Computed values

crystal & symmetry & theory & remark & total magnetic moment per atom [μ_B/atom] \\
\hline
triclinic NbSeS$_{3}$ & P1 & r²SCAN+rVV10 & - & 0.0 \\
monoclinic CsSb$_{3}$Te$_{2}$ & C2 & r²SCAN+rVV10 & - & 0.0 \\
tetragonal tellurium & I4/mmm & r²SCAN+rVV10 & - & 0.0 \\
cubic LiIrS$_{2}$ & Fd$\bar{3}$m & r²SCAN & - & 0.0 \\
Y2CuAg2 & I4/mmm & r²SCAN & - & 0.0 \\
tetragonal BaCdSbP & P4/nmm & r²SCAN+rVV10 & - & 0.0 \\
SrMgIn8 & P4/m & GGA-PBEsol & - & 0.0 \\
orthorhombic copper diselenide & Pnnm & r²SCAN & - & 0.0 \\
tetragonal diplatinum silicide & - & r²SCAN+rVV10 & - & 0.0 \\
trigonal KYbAu$_{2}$Sb$_{2}$ & P$\bar{3}$m1 & r²SCAN+rVV10 & the magnetic order is undecided & 0.1 \\
monoclinic Bi$_{3}$SICl$_{2}$ & C2/m & r²SCAN+rVV10 & - & 0.0 \\
orthorhombic BaPbGa$_{4}$O$_{8}$ & Imm2 & HSE & - & 0.0 \\
cubic CaSn$_{3}$ & Pm$\bar{3}$m & r²SCAN & - & 0.0 \\
AgSnF5 & I-4 & r²SCAN+rVV10 & - & 0.0 \\
tetragonal SiS2 & I-42d & vdW-DF-cx & - & 0.0 \\
cubic Ga$_{4}$SiS$_{4}$ & Pa$\bar{3}$ & r²SCAN+rVV10 & - & 0.0 \\